{"formula": "Sc2As", "sg": "P-62m", "xc": "BEEF-vdW", "calculated energy band gap [eV]": 0.0}